DFT results

GeSe<sub>2</sub> with an amorphous structure, one NH3 molecule, single-cell bottleneck, center-to-nearest-atom distance 2.26 Å in the pristine glass, closest approach 2.66 Å between H and Se by r²SCAN+rVV10 (remark: not checked against measurements; a learned potential made the glass; one of the path's saddles is unconfirmed, so the barrier may be too low; a lower path may be missing) → permeation barrier (highest point on the lowest-barrier path through the glass, relative to the free gas) 0.30 eV, E<sub>a</sub> for diffusion (highest transition state on the easiest route through the glass vs. the most stable site) 1.11 eV, change in the permeation barrier due to zero-point motion 0.07 eV
As<sub>2</sub>Se<sub>3</sub> with an amorphous structure, one NH3 molecule, single-cell bottleneck, center-to-nearest-atom distance 2.03 Å in the pristine glass, closest approach 2.57 Å between H and Se by r²SCAN+rVV10 (remark: not checked against measurements; a learned potential made the glass; a lower path may be missing) → permeation barrier (highest point on the lowest-barrier path through the glass, relative to the free gas) 0.42 eV, E<sub>a</sub> for diffusion (highest transition state on the easiest route through the glass vs. the most stable site) 1.16 eV, change in the permeation barrier due to zero-point motion 0.06 eV
borosilicate glass with four B to 15 Si (modelled as Si30B8O72), one NH3 molecule, at one cell's bottleneck, in a ring of 8 Si, 2 B and 10 O atoms, centred 2.02 Å from the nearest atom of the undisturbed glass, closest contact H to O 2.28 Å by PBE0-D3(BJ) on r²SCAN+rVV10 geometries (remark: not checked against measurements; the glass is a bond-switching model) → permeation barrier (highest point on the lowest-barrier path through the glass, relative to the free gas) 0.00 eV, E<sub>a</sub> for diffusion (highest transition state on the easiest route through the glass vs. the most stable site) 1.06 eV
Sc<sub>2</sub>O<sub>3</sub> with an amorphous structure, one Kr atom by rev-vdW-DF2 on r²SCAN+rVV10 geometries (remark: not checked against measurements; a learned potential made the glass; in some cells a lower path may be missing, or counted from a lower form of the glass, or one of the path's saddles is unconfirmed, so the barrier may be too low) → overall permeation barrier along the optimal minimum-energy path (MEP) through the glass, referenced to the isolated gas species (5-cell median) 5.80 eV, median diffusion barrier over 5 cells (highest point on the lowest-barrier path through the glass, relative to the lowest-energy site) 2.99 eV
TiSi<sub>2</sub>O<sub>6</sub> with an amorphous structure, one HCl molecule, at one cell's bottleneck, in a ring of 1 Ti, 7 Si and 8 O atoms, centred 1.75 Å from the nearest atom of the undisturbed glass, closest contact H to O 1.73 Å by rev-vdW-DF2 on r²SCAN+rVV10 geometries (remark: not checked against measurements; a learned potential made the glass; for the intact gas, which may also react with the glass) → permeation barrier (highest point on the lowest-barrier path through the glass, relative to the free gas) 1.43 eV, E<sub>a</sub> for diffusion (highest transition state on the easiest route through the glass vs. the most stable site) 1.92 eV
Ga<sub>2</sub>O<sub>3</sub> with an amorphous structure, one triplet O2 molecule, at one cell's bottleneck, in a ring of 5 Ga and 5 O atoms, centred 1.66 Å from the nearest atom of the undisturbed glass, closest contact O to Ga 2.28 Å by PBE0-D3(BJ) on r²SCAN+rVV10 geometries (remark: not checked against measurements; a learned potential made the glass; bonds of the glass change; the search can miss sites where the gas takes an electron or reacts; a lower path may be missing) → permeation barrier (highest point on the lowest-barrier path through the glass, relative to the free gas) 3.30 eV, E<sub>a</sub> for diffusion (highest transition state on the easiest route through the glass vs. the most stable site) 2.40 eV
Ta<sub>2</sub>O<sub>5</sub> with an amorphous structure, one Kr atom, at one cell's bottleneck, in a ring of 6 Ta and 6 O atoms, centred 1.27 Å from the nearest atom of the undisturbed glass, closest contact Kr to O 2.65 Å by r²SCAN+rVV10 (remark: not checked against measurements; a learned potential made the glass; bonds of the glass change) → permeation barrier (highest point on the lowest-barrier path through the glass, relative to the free gas) 3.84 eV, E<sub>a</sub> for diffusion (highest transition state on the easiest route through the glass vs. the most stable site) 4.20 eV, change in the permeation barrier due to zero-point motion 0.03 eV
amorphous SiOₓ with x = 1.75 (modelled as Si40O70), one NH3 molecule, at one cell's bottleneck, in a ring of 7 Si and 6 O atoms, centred 2.39 Å from the nearest atom of the undisturbed glass, closest contact H to O 2.02 Å by r²SCAN+rVV10 (remark: not checked against measurements; the glass is a bond-switching model) → permeation barrier (highest point on the lowest-barrier path through the glass, relative to the free gas) 0.29 eV, E<sub>a</sub> for diffusion (highest transition state on the easiest route through the glass vs. the most stable site) 1.00 eV, change in the permeation barrier due to zero-point motion 0.10 eV
amorphous SnO2, one Ne atom, at one cell's bottleneck, in a ring of 4 Sn and 4 O atoms, centred 1.66 Å from the nearest atom of the undisturbed glass, closest contact Ne to O 2.08 Å by rev-vdW-DF2 on r²SCAN+rVV10 geometries (remark: not checked against measurements; a learned potential made the glass; bonds of the glass change) → permeation barrier (highest point on the lowest-barrier path through the glass, relative to the free gas) 3.01 eV, E<sub>a</sub> for diffusion (highest transition state on the easiest route through the glass vs. the most stable site) 2.07 eV
CaMgSi<sub>2</sub>O<sub>6</sub> with an amorphous structure, one H2O molecule, single-cell bottleneck, center-to-nearest-atom distance 1.51 Å in the pristine glass, closest approach 1.24 Å between H and O by rev-vdW-DF2 on r²SCAN+rVV10 geometries (remark: not checked against measurements; a learned potential made the glass; bonds of the glass change; for the intact gas, which may also react with the glass; the gas reacts beyond the saddle; a lower path may be missing) → permeation barrier (highest point on the lowest-barrier path through the glass, relative to the free gas) 1.06 eV, E<sub>a</sub> for diffusion (highest transition state on the easiest route through the glass vs. the most stable site) 2.25 eV
GeS<sub>2</sub> with an amorphous structure, one CO molecule, at one cell's bottleneck, in a ring of 8 Ge and 8 S atoms, centred 2.48 Å from the nearest atom of the undisturbed glass, closest contact O to S 2.95 Å by r²SCAN+rVV10 (remark: not checked against measurements; a learned potential made the glass) → permeation barrier (highest point on the lowest-barrier path through the glass, relative to the free gas) 0.47 eV, E<sub>a</sub> for diffusion (highest transition state on the easiest route through the glass vs. the most stable site) 0.73 eV, change in the permeation barrier due to zero-point motion 0.03 eV
Y<sub>2</sub>Si<sub>2</sub>O<sub>7</sub> with an amorphous structure, one N2 molecule, at one cell's bottleneck, in a ring of 2 Y, 3 Si and 5 O atoms, centred 1.1 Å from the nearest atom of the undisturbed glass, closest contact N to O 2.23 Å by r²SCAN+rVV10 (remark: not checked against measurements; a learned potential made the glass; bonds of the glass change; a lower path may be missing) → permeation barrier (highest point on the lowest-barrier path through the glass, relative to the free gas) 3.43 eV, E<sub>a</sub> for diffusion (highest transition state on the easiest route through the glass vs. the most stable site) 2.94 eV, change in the permeation barrier due to zero-point motion 0.09 eV